compound, space group, case, functional, remark, result
a-HfO2 (6.7 OH/nm²), -, "band of the rock of CH3 bonded to Si (the highest in wavenumber of 3 such; 3 modes per cell) at the reacting site after the step O-H* + SiMe3(NMe2) → O-SiMe3* + HNMe2, 1.2 nm² cell", rev-vdW-DF2, "such values missed their lab check in r2SCAN+rVV10; one small patch, and a learned potential made the glass; the product may have lower forms", mean harmonic wavenumber weighted by IR intensity 826 cm⁻¹
"α-cristobalite SiO2(101) with OSi(CH3)3 and OH surface densities of 2.4 and 2.4 nm⁻², respectively", -, "gain peak (mostly the antisymmetric deformation of CH3 bonded to Si) in the infrared difference spectrum (after less before, reacting groups only, field normal to the surface, 20 cm-1 line width) of the step O-H* + SiMe3(NMe2) → O-SiMe3* + HNMe2, 1.6 nm² cell", r2SCAN+rVV10, such values missed their lab check in r2SCAN+rVV10; one of several forms of this termination; the product may have lower forms, harmonic frequency 1447 cm⁻¹
2H-MoS2, P63/mmc, "N on S's site next to W on Mo's site, 2H polytype, at the measured lattice, charge -1, Cs symmetry, local vibrational mode: the 3rd highest of 4", PBEsol, -, harmonic vibrational frequency 542 cm⁻¹
diamond-cubic Ge, -, "complex of P at a substitutional site and C at a substitutional site, at the measured lattice, charge -1, C3v symmetry, local vibrational mode: the 2nd highest of 2, 2-fold degenerate", r2SCAN, -, harmonic vibrational frequency 342 cm⁻¹; vibrational wavenumber in the harmonic approximation using a cell with 64 sites and a single k point 345 cm⁻¹
clean Mo(110) surface, -, "band of the antisymmetric Si-C stretch of CH3 bonded to Mo and Si (one mode per cell) at the reacting site before the step Cl* + SiMe3* → SiMe3Cl (earlier: SiMe3Cl dissociates at its bond to Cl), 1.1 nm² cell", r2SCAN+rVV10, such values missed their lab check in r2SCAN+rVV10, harmonic frequency 647 cm⁻¹
otherwise hydrogen-saturated 2×1 silicon (001) surface, -, "band of the rock of SiH3 bonded to Ge (2 modes per cell) at the reacting site after the step SiH3CH3(g) → SiH3* + CH3* (at the two atoms of one dimer (bare Si and bare Ge)), 2.4 nm² cell", rev-vdW-DF2, the product may have lower forms, mean harmonic wavenumber weighted by IR intensity 486 cm⁻¹
"Ir(111), with a quarter layer of O in fcc hollows (2×2)", -, "band of the C-C stretch of CH bonded to two C and Ru (mixed with the bend of CH bonded to two C and Ru; the 2nd highest in wavenumber of 4 such; 5 modes per cell) at the reacting site after the step Ru(EtCp)2 → C14H17Ru* + H* (Ru(EtCp)2 dissociates at a C-H bond of an ethyl's CH3), 1.0 nm² cell", rev-vdW-DF2, such values missed their lab check in r2SCAN+rVV10; the product may have lower forms, mean harmonic wavenumber weighted by IR intensity 1366 cm⁻¹
a-InGaZnO4 (6.9 OH/nm²), -, "band of the bend of OH bonded to Ga (the higher in wavenumber of 2 such; one mode per cell) at the reacting site before the step O-H* + MoO2Cl2 → O-MoO2Cl* + HCl, 1.2 nm² cell", rev-vdW-DF2, "such values missed their lab check in r2SCAN+rVV10; one small patch, and a learned potential made the glass", harmonic frequency 872 cm⁻¹